First-principles data

When Fe2As in P-62m is calculated with PBEsol, the magnetic moment per atom is 1.04 μB per atom.

We ran PBEsol on B substituting for Si (next to 4 C) in Si4C3Ge in Pm (1 in 16) and found that its energy of substitution is 1.20 eV.

We ran r2SCAN on lanthanum replacing thorium (La_Th) in orthorhombic BaThBr₆ in #51 (1 in every 4 substituted) and found that its calculated maximum gap around the Fermi energy is 2.991 eV and its calculated energy of the lowest unoccupied state relative to the highest occupied state is 0.000 eV.

We ran PBE on the (101̄1) surface plane of rhombohedral Li₆TeO₆ (lithium orthotellurate) in #148 (d_slab = 15.0 Å) and found that its IP is 4.93 eV.

We ran PBE on tetragonal HfTiN₂ in #129 and found that its lattice constant a is 3.127 Å, its c is 8.824 Å, its density is 9.790 g/cm³, its mean NN distance is 2.119 Å and its minimum distance between any two atoms is 2.058 Å.

We ran rev-vdW-DF2 on a two-dimensional (2D) nanosheet of monoclinic HfSnSe₂Te₂ in #6 (2 layers thick) (remark: doubtful) and found that its work function is 5.54 eV.

Measurements on Ag (Fm-3m) find a mean surface energy of 1.14 J/m² (crystal-vapor). We ran LDA on the (111) surface plane of fcc metallic silver (d_slab = 7.2 Å) and found that its E_surf is 1.40 J/m2.

When monoclinic BaSnO₂ in #14 is calculated with PBEsol, the volume is 19.4 Å3/atom.

We ran r2SCAN on a sheet of Sn2Ge2Te5Se3 (remark: doubtful) and found that its work function is 5.28 eV.

When tetragonal RuNiSi₄ in #123 is calculated with MACE-MPA-0 (machine-learned potential) (remark: doubtful: it relaxed to a cell whose proportions differ from the given one's by over 8%), the G_H is 27.01 GPa, the E_VRH is 76.89 GPa, the elastic stiffness constant C11 is 226.7 GPa, the elastic stiffness constant C12 is 122.0 GPa, the elastic stiffness constant C13 is 151.0 GPa and the elastic stiffness constant C33 is 207.1 GPa.

When orthorhombic BaCaTi₂O₆ in #25 is calculated with PBE, the lattice constant a is 3.869 Å, the unit-cell edge length b is 7.763 Å and the c is 4.374 Å.

We ran PET-OMat-S (machine-learned potential) on nickel replacing beryllium (Ni_Be) in antifluorite diberyllium boride (1 in every 32 substituted) and found that its energy of substitution is -0.41 eV.